non-crystalline HfO₂ with 6.7 surface OH groups per square nanometer, reaction O-H* + HfCpCl3 → O-HfCl3* + CpH (HfCpCl3 = trichloro(cyclopentadienyl)hafnium) at a full inhibitor layer of butanethiol (bound by BuSH + OH* → C4H9S* + H2O; 3.3 per nm²), 1.19 nm² cell
functional: r²SCAN+rVV10
remark: not checked against measurements; an unconfirmed saddle; one patch of a glass that a learned potential made
ΔE‡ relative to the separated reactants: 0.87 eV
activation energy from the adsorbed state: 2.19 eV
increase in TS energy caused by the inhibitor, relative to the uninhibited surface, each at its best site: 2.11 eV